Simulation summary

- (11-20) SrLaAg2Ge2 surface (space group No. 164), 4.5 Å film: HSE theoretical band gap 0.00 eV
- CaCoNiGe2 (space group I-4m2): HSE theoretical band gap 0.00 eV